Calculated properties

With r2SCAN, we obtain for the Σ9 (114)[1-10] symmetric tilt grain boundary in fcc Cu (pulled along its normal at 0 K with the lateral lattice held, 54-site bicrystal 2.5 Å across at its narrowest with boundaries 12 Å apart, 450 eV cutoff) (remark: not checked against measurements; a lower structure of the boundary may exist; the cell's two boundaries interact; a rearranged structure's, as its atoms slid first; usually a few % past an instability) a theoretical tensile strength from the maximum of the normal stress–strain curve of 15.6 GPa.

Calculations on intermetallic TaAl3 [I4/mmm] (D022 structure, [100] tensile loading, all other stress components relaxed to zero) with r2SCAN (remark: this method missed its lab check; in r2SCAN an instability sets in before the peak) yield an ideal strength in tension (first peak of the true stress vs. strain curve) of 23.6 GPa and an ideal strength to Young's modulus ratio of 0.104.

With HSE06 on r2SCAN geometries, we obtain for Si3N4 [P31c] (α-Si3N4-type, uniaxial-stress tension in the [2-1-10] direction, remaining stresses relaxed) (remark: the same calculation in r2SCAN missed its lab check) an ideal tensile strength estimated at the r2SCAN peak strain of 53.6 GPa.

With r2SCAN, we obtain for an ordered alloy with As on 1 of 16 Ru sites in Ru [P63/mmc] (neutral Ru15As cell of symmetry P-6m2, in tension along [0001], other stresses relaxed) (remark: not checked against measurements; run without spin, though a magnetic state lies lower at the highest stress; earlier instabilities weren't tested; the pure host has one before its peak) an ideal strength in tension (first peak of the true stress vs. strain curve) of 33.8 GPa, an engineering tensile strain at peak stress of 11.1 % and a Δσ_ideal/σ_ideal(pure host) of -25.6 %.

With RPBE, we obtain for VC (vanadium carbide) [Fm-3m] (under uniaxial tension along [100], all other stress components relaxed) (remark: the same calculation in r2SCAN missed its lab check; in r2SCAN an instability sets in before the peak) an ideal strength in tension (first peak of the true stress vs. strain curve) of 35.2 GPa.